The (110) surface of ScZrRuGa (P4mm) (9.2 Å film) was studied in r2SCAN+SOC, where its surface energy equals 1.76 J/m2. Within optB86b-vdW, the (001) face of SrZnCl4 (I41/a) (14.3 Å film) (remark: doubtful: it includes the strain energy of another functional's geometry) is found to have a surface energy of 0.35 J/m2. The (100) surface of YRh2GaSi (P4/nmm) (4.1 Å film) was studied in AM05 (remark: doubtful: it includes the strain energy of another functional's geometry), where its surface energy equals 1.69 J/m2. The (001) face of monoclinic NiCo2Se4 (15.8 Å film) was studied in r²SCAN, where its surface energy equals 1.28 J/m2. Within LDA, the (010) surface of KCaBrI2 (P21/m) (4.6 Å film) (remark: doubtful: it includes the strain energy of another functional's geometry) is found to have a surface energy of 0.24 J/m2. The (0001) face of NpCl3 (neptunium trichloride) (P63/m) (10.5 Å film) was studied in r²SCAN (remark: doubtful: it includes the strain energy of another functional's geometry), where its surface energy equals 0.29 J/m2. Within LDA, the (100) face of BaCo2Si2 (I4/mmm) (7.8 Å film) (remark: doubtful: it includes the strain energy of another functional's geometry) is found to have a surface energy of 1.38 J/m2. The (010) surface of NiCu2Al2 (Cm) (3.5 Å film) was studied in vdW-DF3-opt2 (remark: doubtful: it includes the strain energy of another functional's geometry), where its surface energy equals 1.80 J/m2. The (110) face of Heusler TiFe2Si (4.0 Å film) was studied in r2SCAN+SOC (remark: doubtful), where its surface energy equals 2.44 J/m2. The (10-10) face of UIrSn (P-62m) (6.3 Å film) was studied in HSE06 (remark: doubtful: it includes the strain energy of another functional's geometry), where its surface energy equals 1.56 J/m2. The (100) face of BaMgAsF (P4/nmm) (13.1 Å film) was studied in LDA (remark: doubtful: it includes the strain energy of another functional's geometry), where its surface energy equals 0.83 J/m2. Within r2SCAN+SOC, the (010) face of CsVCl6 (C2/m) (10.3 Å film) (remark: doubtful: it includes the strain energy of another functional's geometry) is found to have a surface energy of 0.05 J/m2. The (11-20) surface of GdAl2Si2 (P-3m1) (4.2 Å film) was studied in HSE06 (remark: doubtful: it includes the strain energy of another functional's geometry), where its surface energy equals 1.13 J/m2. The (110) face of CaZnP (C2/m) (7.4 Å film) was studied in PBEsol+U (remark: doubtful: it includes the strain energy of another functional's geometry), where its surface energy equals 1.11 J/m2. The (11-20) face of Ba2NiP (R3m) (8.2 Å film) was studied in mBEEF (remark: doubtful: it includes the strain energy of another functional's geometry), where its surface energy equals 0.39 J/m2. The (100) face of MnFeAl2 (I-4m2) (3.6 Å film) was studied in HSE06 (remark: doubtful: it includes the strain energy of another functional's geometry), where its surface energy equals 2.05 J/m2.